Within r²SCAN, monoclinic Cu₂ZnSiTeSe₃ in Cm is found to have a specific heat c_v at 298 K of 0.319 J g⁻¹ K⁻¹.